## a-HfO2 with a surface OH coverage of 6.7 per nm², dimethylbis(methylcyclopentadienyl)hafnium adsorbed, 1.19 nm² supercell
r2SCAN+rVV10 results
remark: crowded by its periodic images; one patch of a glass that a learned potential made
shortest C–Hf distance between the molecule and the surface (C in the molecule, Hf in the surface): 3.02 Å
net Bader charge on the adsorbed molecule: 0.02 e